DFT results

Hg6S2Se3Te (P3m1), N incorporated on the S sublattice (N_S) (site 2 of 2), 1/8 substitution | PBE+D3(BJ) (remark: doubtful) | net magnetic moment of the simulation cell (spin only): 0.001 μB | maximum local spin moment: 0.000 μB
GaAlN2 (R3m), Zn incorporated on the Ga sublattice (Zn_Ga), 1/7 substitution | DFT-PBE (remark: doubtful: the moment doesn't fit the electron count, so bands are partly filled on this k-mesh) | net magnetic moment of the simulation cell (spin only): 0.561 μB | maximum local spin moment: 0.073 μB
Na2Li4CdCl8 (I4/mmm), neutral Cd on the Na site (Cd_Na), 30 atoms per supercell | PBE+D3 (remark: doubtful) | net magnetic moment of the simulation cell (spin only): 0.108 μB | maximum local spin moment: 0.085 μB
CsRbNiF6 (F-43m), Ba substituting for Rb, 1 in 4 | DFT-PBE | net magnetic moment of the simulation cell (spin only): 1 μB | maximum local spin moment: 0.201 μB
ScCu2InO4 (P-3m1), neutral In monovacancy (V_In), (0001)-oriented, in-plane biaxial strain of -1%, supercell size 32 atoms | DFT (r2SCAN) | net magnetic moment of the simulation cell (spin only): 3 μB | maximum local spin moment: 0.252 μB
Y3InN4 (R-3m), neutral In monovacancy (V_In), +1.2% biaxial strain in the (0001) plane (cubic {111}), 32-atom supercell | r2SCAN+D3(BJ)-ATM (remark: doubtful: the moment doesn't fit the electron count, so bands are partly filled on this k-mesh) | net magnetic moment of the simulation cell (spin only): 2.356 μB | maximum local spin moment: 0.282 μB
Y2ScInN4 (Cm), Ba incorporated on the Y sublattice (Ba_Y) (site 2 of 2), Ba doping level: 25% | DFT-PBE | net magnetic moment of the simulation cell (spin only): 1 μB | maximum local spin moment: 0.126 μB
Li2PbGeS4 (I-42m), Sb substituting for Ge, 1 in 4 | DFT-PBEsol (remark: doubtful: the moment doesn't fit the electron count, so bands are partly filled on this k-mesh) | net magnetic moment of the simulation cell (spin only): 0.828 μB | maximum local spin moment: 0.107 μB
CuAlCr4S8 (F-43m), neutral interstitial C (C_i), 28 atoms per supercell | vdW-DF | net magnetic moment of the simulation cell (spin only): 22 μB | maximum local spin moment: 2.877 μB
K3NbO8 (I-42m), N incorporated on the O sublattice (N_O) (3-fold site), 1/16 substitution | DFT-PBEsol | net magnetic moment of the simulation cell (spin only): 1 μB | maximum local spin moment: 0.305 μB
mullite-type Bi2Al4O9, neutral Al monovacancy (V_Al) (6-fold site), 30 atoms per supercell | DFT (r2SCAN) | net magnetic moment of the simulation cell (spin only): 3 μB | maximum local spin moment: 0.506 μB
Mg2SnSe3 (Immm), Bi incorporated on the Sn sublattice (Bi_Sn), 1/5 substitution | DFT-PBEsol (remark: doubtful) | net magnetic moment of the simulation cell (spin only): 0.293 μB | maximum local spin moment: 0.048 μB
AgInS2 (P3m1), Ti incorporated on the In sublattice (Ti_In), 1/9 substitution | hybrid DFT (HSE06) | net magnetic moment of the simulation cell (spin only): 0.750 μB | maximum local spin moment: 0.514 μB
Bi2O2Se (I4/mmm), P substituting for O, 1 in 10 | PBEsol+D3 (remark: doubtful) | net magnetic moment of the simulation cell (spin only): 0.119 μB | maximum local spin moment: 0.032 μB
Mg2SSe (P-4m2), P incorporated on the Se sublattice (P_Se), 1/8 substitution | mBJ | net magnetic moment of the simulation cell (spin only): 1 μB | maximum local spin moment: 0.359 μB
WMo3S6Se2 (P3m1), Br substituting for Se (next to 3 W), 1 in 6 | PBE+D3(BJ) (remark: doubtful) | net magnetic moment of the simulation cell (spin only): 0.097 μB | maximum local spin moment: 0.015 μB